DFT results

Within transition-state theory on HSE06-D3(BJ)//r2SCAN+rVV10 with a CCSD(T) cluster correction, the etch step (*O)SiF3 + FNO(g) → *ONO + SiF4(g) (FNO breaking the last Si-O back bond; once the site has reacted with 1 HF) on α-quartz SiO2(0001) with 9.7 × 10¹⁴ F atoms/cm² (1.44 nm² surface cell) (remark: r2SCAN+rVV10 missed its lab check on barriers; a lower path may exist) is found to have a log base 10 of the number of barrier crossings per second per open site from the gas at 25 °C and 1 Torr of -16.8, a log base 10 of the number of barrier crossings per second per open site from the gas at 250 °C and 1 Torr of -9.6, a log base 10 of the number of barrier crossings per second per open site from the gas at 600 °C and 1 Torr of -5.6 and a base-10 logarithm of the first-order rate constant in s⁻¹ for reaction of the adsorbed reactant at 25 °C of -8.1.